We ran r2SCAN on Sn-site Os in tetragonal rutile SnO₂ (charge state +2) (remark: such values missed their lab check, which had only other elements) and found that its initial-state Sn 3d core-level binding-energy shift relative to the perfect crystal, averaged over 2 atoms 3.2 Å from the defect center is 0.68 eV, its initial-state Sn 3d core-level binding-energy shift relative to the perfect crystal, averaged over 3 atoms 3.7 Å from the defect center is 0.60 eV and its initial-state Sn 3d BE shift vs. pristine bulk (one atom, 3.8 Å from defect center) is 0.82 eV.
We ran r2SCAN with semicore states on an O atom (bonded to 1 In and 1 Ga at 1.79 to 2.06 Å) in amorphous In-Ga-Zn oxide (In:Ga:Zn = 2:3:1) (defect-free, quenched sample 2) (remark: such values missed their lab check; a learned potential made the glass; the sign means little, as η is near 1) and found that its oxygen-17 quadrupolar coupling C_Q is -5.71 MHz.
When the ionizing electron–MoF(OH) collision producing MoF + OH⁺ + 2e in the gas phase is calculated with CCSD(T)//ωB97X-D3(BJ) (remark: not checked against measurements), the Eth (thermochemical, 0 K) is 17.15 eV.
When SiBr₃CH₃* dissociation into SiBr₃* and CH₃* on W(110) is calculated with r2SCAN+rVV10//rev-vdW-DF2 (remark: not checked against measurements), the reaction energy for separately adsorbed reactants and products is -1.89 eV.
We ran ωB97M-V/C-PCM//B3LYP-D4 on the solution-phase process HF + [Ga(OH)₃(NH₂)]⁻ → NH₃ + [GaF(OH)₃]⁻ (solvent: water) (1 M in pure H2O, no dissociation, no explicit solvent waters) (remark: checked against only a few measurements; continuum solvation is poor at so high a charge) and found that its ΔrG(25 °C) is -107.1 kJ mol⁻¹.
We ran RPBE//rev-vdW-DF2 on the elementary step NH₃* → NH₂* + H* over the silicon-terminated (021) facet of C49-phase TiSi₂ (axis convention a < c < b) and found that its activation energy from the adsorbed reactant is 0.72 eV and its saddle-point energy with respect to the gaseous reactant is 0.43 eV.
We ran scalar-relativistic Hartree-Fock on a single gas-phase pair of neutral Cl and Br atoms (classical trajectories on the repulsive branch of the lowest potential curve found, at the stated c.m. energy) (remark: not checked against measurements) and found that its momentum transfer cross-section σmt at a collision energy of 100 eV is 3.95 Å², its momentum transfer cross-section σmt at a collision energy of 300 eV is 2.33 Å², its momentum transfer cross-section σmt at a collision energy of 1000 eV is 1.11 Å² and its momentum transfer cross-section σmt at a collision energy of 3000 eV is 0.534 Å².
We ran r2SCAN on an O atom (bonded to 3 In at 2.09 to 2.21 Å) in amorphous In-Ga-Zn-O (In:Ga:Zn = 10:1:1) (quenched structure 3, no defects) (remark: such values missed their lab check; a learned potential made the glass) and found that its oxygen-17 quadrupolar coupling C_Q is -4.20 MHz and its electric field gradient asymmetry parameter is 0.86.
We ran optB88-vdW//rev-vdW-DF2 on the reaction HMe-amd* → Me-amd* + H* on Al/Rh-terminated RhAl(110) (HMe-amd: N,N'-dimethylacetamidine, Me-amd: N,N'-dimethylacetamidinate) (remark: the same calculation in rev-vdW-DF2 missed its lab check) and found that its activation energy from the adsorbed reactant is 0.48 eV and its saddle-point energy with respect to the gaseous reactant is -0.95 eV.
We ran PBEsol ΔSCF on r2SCAN+rVV10 geometries on a C atom (bonded to H, O and 2 C) of intact adsorbed iPrOH on InGaZnO₄ (amorphous, 6.9 surface OH per nm²) (adsorbed at a surface density of 0.86 × 10¹⁴ per cm²) (remark: its lab check passed, but had no case like this; one small patch, and a learned potential made the glass; the surface is metastable, as it has a lower form) and found that its C 1s core ionization energy (relative to the vacuum level of the surface with no adsorbate, calibrated using one experimental peak) is 291.68 eV.
When neutral aqueous hydrolysis of In(OH)₂(H₂O)–PH₂ (a cluster mimicking InP) at the In–P bond (1 further explicit water, in pure water, hydrolysis) is calculated with PBE0-D3(BJ)/SMD//B3LYP-D4 (remark: this method missed its lab check; includes the metal's uptake of water; the metal may hold too few waters), the Gibbs energy change ΔG for forming the prereaction complex from the separated reactants at 25 °C is -2.3 kJ mol⁻¹, the Gibbs energy of the first transition state relative to the separated reactants (3 H transfers, 25 °C) is 79.3 kJ/mol, the G_rel of the intermediate (bond retained, no new ligand but H₂O on the metal, T = 25 °C, isolated reactants as zero) is 43.6 kJ mol⁻¹ and the relative Gibbs energy of the post-reaction complex (25 °C, separated reactants as zero) is 50.9 kJ mol⁻¹.
When the N dopant at the O site of amorphous In-Zn-O with cation ratio In:Zn = 5:1 (in place of an O atom that was bonded to two Zn (1.97, 2.01 Å) and two In (2.16, 2.18 Å)) is calculated with r2SCAN (remark: a learned potential made the glass; not checked against measurements, and a related check on crystals missed; a single hole may be bound too weakly; one site in one model; in a larger cell the conduction band may take its electrons), the correlation energy U including structural relaxation is 0.25 eV.
We ran TASK on Ti₂InC MAX phase (remark: not checked against measurements) and found that its Sharvin conductance per unit area through the (0001) plane is 0.140 ×10¹⁵ S/m², its Sharvin conductance per unit area through the (10-10) plane is 0.463 ×10¹⁵ S/m², its Sharvin conductance per unit area through the (11-20) plane is 0.434 ×10¹⁵ S/m², its Sharvin conductance per unit area through the (10-11) plane is 0.458 ×10¹⁵ S/m² and its direction-averaged specific Sharvin conductance is 0.377 ×10¹⁵ S/m².
When an O atom (bonded to 3 In and 1 Ga; 2.89 Å from the defect) at an O vacancy holding one H (charge +1; as H on metal; the missing O was bonded to 2 In and 2 Ga; nearest metals Ga at 2.0 Å, In at 2.1 Å, Ga at 2.3 Å, In at 2.7 Å and Ga at 3.3 Å) in indium gallium oxide (amorphous, 3 In per 1 Ga) is calculated with r2SCAN (remark: not checked against measurements; a learned potential made the glass; without the cell's charged background, about 0.2 eV higher per unit of positive charge; with the core hole its sign may differ), the O 1s binding energy shift without final-state effects, relative to the O average in the defect-free film is -0.24 eV and the initial-state O 1s core-level binding energy shift relative to the same atom in the defect-free structure is 0.10 eV.
When a Si monovacancy in sinoite (Si₂N₂O) (net magnetization 0 μB (q = -2), 1 μB (q = -3), metastable geometry for q = -2) is calculated with HISS + one-dimensional multiphonon theory with HSE06 coupling (remark: a lower electronic state was found; the carrier changes its orbital on the way; one vibration describes it poorly; from an extrapolated curve; the repulsion is overstated; such values missed their lab check badly, and real capture can be far faster), the electron trapping cross-section at 300 K, direct multiphonon mechanism, trap charge -2 before capture is 2.5e-24 cm².
We ran PBEsol on 1L-GeS in the SnS-type phase (strained by +4% along zigzag and clamped along armchair, atoms relaxed from a polar structure) (remark: not checked against measurements) and found that its lattice parameter in the armchair direction is 4.031 angstrom, its lattice constant along the zigzag (ZZ) axis is 3.886 angstrom, its separation of the two outermost atomic planes is 2.40 angstrom, its off-center displacement of the metal ions along the armchair axis is 0.369 angstrom, its 2D electric polarization in the plane of the sheet is 336 pC/m and its metal-ion effective charge averaged over its polar off-centering is 4.4 e.